Task: estimate the r2SCAN+rVV10 result for initially bare Ru(10-10), after adsorbing 4.4 S per nm² (0.92 nm² cell) (remark: from a provisional projection; r2SCAN+rVV10's magnetism here may be an artefact).
Answer: average back-bond ICOHP to Ru before surface modification (bonds that stay intact, surface Ru that receives 1 added S) -1.60 eV and final-state average ICOHP of the unbroken back bonds to Ru of surface Ru atoms having 1 added S neighbours -1.50 eV